Calculated properties

With r²SCAN, we obtain for a (11-20) slab of BaSrZn2Sn2 in P-3m1 (9.2 Å thick layer) (remark: doubtful: the cells may differ in a second way, such as a distortion that only some of them made, so their differences needn't come from the stated change) an ionization potential of 3.21 eV.
With HISS+SOC, we obtain for a (010) slab of Ca2MgWO6 (calcium magnesium tungstate) in P21/c (8.3 Å thick layer) an ionization potential of 7.04 eV.
With HSE03, we obtain for a (010) slab of Hg2ZnSeTe2 in Cm (4.4 Å thick layer) an ionization potential of 5.63 eV.
Calculations on the (100) surface of IrBiS in Pca21 (12.3 Å film) with r²SCAN yield an ionization potential of 4.68 eV.
Calculations on a (11-20) slab of AgCl (silver monochloride) in R3m (4.2 Å thick layer) with WC yield an ionization potential of 6.01 eV. In the lab, AgCl (Fm-3m) shows an ionisation energy of 6 eV (photoemission threshold).
Calculations on a 2D sheet of CuGeO3 (copper metagermanate) in C2/m (1-layer) with r²SCAN+D3(BJ) (remark: not the ground state) yield an ionization potential of 6.90 eV.
With HSE06, we obtain for the (10-10) surface of CmCl3 in P63/m (12.7 Å film) an ionization potential of 8.48 eV.
Calculations on a (100) slab of AgInS2 (silver indium disulfide) in Pmn21 (4.1 Å thick layer) with BEEF-vdW yield an ionization potential of 5.80 eV.